Computed values

formula & space group & case & functional & remark & result \\
\hline
single Pt adatom on free-standing pristine graphene & - & initial adsorption site, periodic layer of 72 atoms per supercell & r2SCAN+rVV10 & - & work function on the adatom side of the sheet 4.15 eV \\
a free-standing (001) film of 6 cation layers cut from tetragonal (P42/nmc) Hf0.5Zr0.5O2 & - & indexed on a 3.6 × 3.6 × 5.2 Å cell, Hf and Zr in alternate planes, bare & r2SCAN+rVV10 & the same calculation in HSE06 missed its lab check; the k-mesh can miss a band edge & ionisation energy from the bulk band edge (mean of both faces) 8.22 eV \\
gas-phase reaction e + Mo(O$_2$CH)$_2$ → Mo(O$_2$CH) + O$_2$CH⁺ + 2e with rearrangement of the cation & - & - & B2GP-PLYP-D3(BJ)//ωB97X-D3(BJ) & not checked against measurements & 0 K thermochemical threshold energy 13.02 eV \\
single Mg adatom on free-standing pristine graphene & - & adatom at its binding site & r2SCAN+rVV10 & this method missed its lab check & perpendicular distance from the mid-plane of the sheet 3.64 Å \\
polar Pca2₁ Hf$_{0.5}$Zr$_{0.5}$O$_2$ containing Ca on 3.12% of cation sites together with compensating O-site vacancies on 1.56% of O sites & - & (001)-oriented film at 0% epitaxial strain, biaxial, one Zr$_{16}$Hf$_{15}$CaO$_{63}$ special quasirandom structure, uniform switching through the Pbcm phase, oxygen ions passing through the cation planes & PBEsol & the same calculation in r2SCAN+rVV10 missed its lab check; real films switch at far lower fields & homogeneous-switching coercive field from the path's steepest slope, forward 17.2 MV/cm; backward-switching intrinsic E$_c$, from the steepest gradient of the energy–polarization path 17.3 MV/cm \\
isolated neutral S–Sb diatomic system & - & lowest-energy state found, zero impact parameter, as a function of c.m. collision energy & scalar-relativistic LDA & not checked against measurements & minimum internuclear distance at a collision energy of 1000 eV 0.575 Å; minimum internuclear distance at a collision energy of 3000 eV 0.3874 Å \\
gaseous CClBrI⁺ & - & singlet, cation of: bromochloroiodomethyl radical & ωB97X-D3(BJ) & - & ω_1 (harmonic, 6 modes in ascending order) 168 cm-1; ω_2 (harmonic, 6 modes in ascending order) 220 cm-1; ω_3 (harmonic, 6 modes in ascending order) 378 cm-1; ω_4 (harmonic, 6 modes in ascending order) 438 cm-1; ω_5 (harmonic, 6 modes in ascending order) 899 cm-1; ω_6 (harmonic, 6 modes in ascending order) 1012 cm-1 \\
Mo & Im$\bar{3}$m & In$_{\mathrm{Mo}}$ defect & RPBE + defect scattering theory & - & residual resistivity per atomic percent in the dilute limit 6.19 μΩ cm per at.% \\
gaseous FeBr(CO)2 & - & name: bromodicarbonyliron & ωB97M-V//ωB97X-D3(BJ) & not checked against measurements; unsure, as CCSD(T) disagrees; a ground state's spin is unsure; spin-contaminated & AEA 1.86 eV \\
Rh(C2H4)2Cp adsorbed on Al/Rh-terminated RhAl(110) & - & - & rev-vdW-DF2 & - & shortest C-Rh distance (adsorbate C, surface Rh) 2.46 Å; largest Rh-C bond length inside the adsorbate 2.33 Å; maximum C-C bond length within the adsorbate 1.45 Å \\
bond breaking in a free BN molecule to give neutral N and B atoms & - & parent molecule: boron mononitride & r2SCAN-D4//ωB97X-D3(BJ) & not checked against measurements & BDE at 0 K 4.79 eV \\
amorphous-phase InGaZnO$_4$ & - & O atom (bonded to 2 In and 1 Ga; 3.08 Å from the defect) at interstitial H (charge +1; as a hydroxyl; nearest metals Ga at 2.5 Å, In at 2.6 Å, In at 2.8 Å, Zn at 2.8 Å and Ga at 2.8 Å) & HSE06 on r2SCAN geometries & such values missed their lab check; a learned potential made the glass; the sign means little, as η is near 1 & C_Q (e²qQ/h) of ¹⁷O -5.29 MHz \\
coherently strained Pd on Re(0001) & - & - & rev-vdW-DF2 & the same calculation in r2SCAN+rVV10 missed its lab check on wetting & formation energy per atom of monolayer 1 relative to the unstrained bulk metal (negative = wetting) -0.61 eV; per-atom energy of added monolayer 2 with the unstrained bulk metal as zero -0.12 eV; per-atom energy of added monolayer 3 with the unstrained bulk metal as zero 0.10 eV; change in surface energy on adding the first monolayer, relative to the bulk metal -1.47 J m⁻²; per-atom atomization energy of the first adsorbed monolayer, to free atoms and the bare substrate 4.63 eV; first-monolayer subsurface energy relative to the surface overlayer, per atom (negative if burial is favoured) 1.08 eV \\
amorphous Al2O3 on amorphous SiO2 & - & Si atom (bonded to 4 O at 1.56 to 1.79 Å; 2.8 Å from the defect's centre; 0.4 Å into the amorphous Al2O3 from the interface) at an O vacancy (charge +2; 0.6 Å into the amorphous Al2O3 from the interface) in a stack & PBEsol ΔSCF on HSE06 geometries & atoms' shifts narrowly missed their lab check; one small model of the interface; the frozen core made Si's shifts 12% too large in test molecules; includes this model's interface dipole & core-level shift (CLS) of Si 2p from its mean binding energy inside the pristine (defect-free) amorphous SiO$_2$ 1.25 eV; initial-state contribution to the Si 2p core-level shift relative to the mean line position inside defect-free amorphous SiO$_2$ 1.50 eV; final-state term in ΔE$_B$(Si 2p), taking the interior mean of the defect-free amorphous SiO$_2$ as zero -0.25 eV \\
electron-induced heterolytic cleavage SnF$_4$ → SnF$_3$⁺ + F⁻ in the gas phase & - & - & CCSD(T)//ωB97X-D3(BJ) & not checked against measurements & 0 K thermochemical threshold energy 11.42 eV \\
(111) surface of iridium carrying 3.9 F per nm² on the terrace & - & etch step *IrF3 + *F → IrF4(g) (the Ir is an adatom, and takes F from the terrace), surface unit cell of 1.02 nm² & r2SCAN+rVV10 & the open-shell product is less sure & ΔE$_{ZPE}$ for the reaction to the separated products -0.01 eV \\
180° domain wall on (010) in polar orthorhombic (Pca21) ZrO$_2$ & - & wall model: tetragonal pattern reversed, polar layers in register (local Pbca symmetry), ε$_{biaxial}$ = -1% across the polar axis & HSE06 on r2SCAN+rVV10 geometries & not checked against measurements & areal energy density of the domain wall -22 mJ/m²; barrier per unit wall area for the whole wall to advance one step, oxygen through the cation plane 207.0 mJ/m² \\
alpha-quartz SiO$_2$ & - & Pt$_{\mathrm{i}}$ defect, spin-polarized, total moment 0 μB at charge state 0 and 1 μB at charge state -1 & HISS & one charge is never the lowest (negative U) & configuration coordinate displacement ΔQ for the 0/-1 transition 10.63 amu^½ Å; maximum displacement of any atom between the q = 0 and q = -1 geometries 0.61 Å \\
sapphire (Al$_2$O$_3$) & - & v$_{\mathrm{Al}}$ defect, spin-polarized, total moment 3 μB at charge state 0 and 2 μB at charge state -1 & DD-r2SCAN & the spin is unsure & (0/-) level relative to the valence band maximum 2.60 eV; (0/-) level's depth below the conduction band minimum 7.55 eV \\
isolated neutral Mg–Ba diatomic system & - & lowest-energy state found, zero impact parameter, as a function of c.m. collision energy & scalar-relativistic PBE0 & not checked against measurements & minimum internuclear distance at a collision energy of 1 eV 2.728 Å; minimum internuclear distance at a collision energy of 3 eV 2.245 Å; minimum internuclear distance at a collision energy of 10 eV 1.800 Å; minimum internuclear distance at a collision energy of 30 eV 1.447 Å; minimum internuclear distance at a collision energy of 100 eV 1.066 Å; minimum internuclear distance at a collision energy of 300 eV 0.786 Å \\
the aqueous oxidation of the Ge-Si bond of GeH(SiH3)(OH)-SiH3 (a cluster model of SiGe) by HO2⁻ & - & 3 further explicit waters, etchant at 1 mol/L, multistep oxidation & ωB97M-V/SMD//B3LYP-D4 & this method missed its lab check; the vibrations don't confirm a saddle & relative Gibbs energy of TS1 (Si-O formation, 25 °C, separated reactants taken as zero) 26.3 kJ mol⁻¹ \\
Mn_Al substitutional defect at the (112) symmetric [1$\bar{1}$0]-tilt grain boundary in θ-CuAl$_2$ & - & 1 solute atom per 0.83 nm² & r2SCAN & not checked against measurements; the fracture surfaces are metastable & change in ideal work of separation per segregant atom, Rice-Wang thermodynamic model, segregant at its most favourable site on either fracture surface (negative if embrittling) 0.32 eV; change in work of separation per unit area (solute at its most stable site on either fracture surface) 0.06 J m⁻²; surface segregation energy from a substitutional site in bulk CuAl$_2$, solute at its most stable site on either fracture surface (negative if bound) -0.14 eV \\
gas-phase dissociative electron attachment e⁻ + MoCp2H → MoCpH⁻ + Cp & - & - & B2GP-PLYP-D3(BJ)//ωB97X-D3(BJ) & not checked against measurements & 0 K thermochemical threshold energy 4.51 eV \\
LaPd$_3$S$_4$ & Pm$\bar{3}$n & r2SCAN-relaxed structure & r2SCAN + SOC + Boltzmann transport with a constant mean free path & not checked against measurements & transverse Lorentz-force magnetoresistance Δρ/ρ (mean over three axes, B × MFP = 100 T nm) 2.5 %; transverse Lorentz-force magnetoresistance Δρ/ρ (mean over three axes, B × MFP = 1000 T nm) 69 %; orbital LMR at B × MFP = 100 T nm (mean of three axes) 1.2 %; orbital LMR at B × MFP = 1000 T nm (mean of three axes) 16 % \\